## YSc2Ge (#63)
r²SCAN results
formation energy: -0.59 eV per atom

## BaGa2GeTe5 (I-4)
r²SCAN results
formation energy: -0.63 eV per atom

## CaRuInGe2 (#131)
r²SCAN results
formation energy: -0.36 eV per atom

## Mo2FeB2 (P-6m2)
r²SCAN results
formation energy: -0.14 eV per atom

## Co2Sb2O5 (#12)
r2SCAN+U+rVV10 results
formation energy: -1.30 eV per atom

## 3R-CuRhO2
r2SCAN+rVV10 results
formation energy: -0.82 eV per atom

## Co3NiSi8 (#221)
r²SCAN results
formation energy: -0.42 eV per atom

## MgCoCuZn2As3 (#160)
r2SCAN+rVV10 results
formation energy: -0.20 eV per atom

## Be6SiC4 (P-4m2)
r²SCAN results
formation energy: -0.24 eV per atom

## LaNbF7 (#4)
r2SCAN+rVV10 results
formation energy: -3.80 eV per atom

## Ti2NbMo (#44)
r²SCAN results
formation energy: 0.02 eV per atom

## Sr3VO6 (Cmc21)
r²SCAN results
formation energy: -2.87 eV per atom

## Y3Rh2Sb3 (C2/m)
r²SCAN results
formation energy: -1.15 eV per atom

## CuBi3 (#2)
r2SCAN+rVV10 results
formation energy: 0.02 eV per atom

## Mg2W3Si4 (#14)
r²SCAN results
formation energy: -0.13 eV per atom

## BaAuInO4 (#81)
r²SCAN results
formation energy: -1.62 eV per atom

## GaTiO3 (#29)
r2SCAN+U results
formation energy: -2.71 eV per atom

## AuVSe3 (P-1)
r2SCAN+rVV10 results
formation energy: -0.45 eV per atom

## Y3Si (#63)
r²SCAN results
formation energy: -0.50 eV per atom

## ThMg2CrC2N2 (P63/mmc)
GGA-PBEsol results
formation energy: -0.46 eV per atom

## SnMoO5 (#2)
r2SCAN+rVV10 results
formation energy: -2.01 eV per atom

## Ca5Bi6NiO12Cl6 (#38), no spin
r2SCAN+rVV10 results
formation energy: -2.11 eV per atom

## Mg2ZnTe3 (Cmc21)
r²SCAN results
formation energy: -0.89 eV per atom

## Hf3V8Cr (P3m1)
r²SCAN results
formation energy: 0.05 eV per atom

## CaMgSe2 (#166)
r2SCAN+rVV10 results
formation energy: -1.89 eV per atom

## Cu5FeO4 (I-4m2)
HSE results
formation energy: -0.69 eV per atom

## Ta2VO7 (#65)
r2SCAN+U+rVV10 results
formation energy: -2.87 eV per atom

## PtAlCrSe4 (#156)
r2SCAN+rVV10 results
formation energy: -0.68 eV per atom

## InTe2 (#51)
r2SCAN+rVV10 results
formation energy: -0.34 eV per atom

## tellurantimony (Sb2Te3), no spin
r2SCAN+rVV10 results
formation energy: -0.13 eV per atom
measured: Sb2Te3 (rhombohedral, R-3m): formation enthalpy -0.117 eV/atom (298 K)

## BeMn8SiB10O24Te2 (P-4)
r2SCAN+U results
formation energy: -2.38 eV per atom

## Ta2Ni7Se (#129)
r2SCAN+rVV10 results
formation energy: -0.34 eV per atom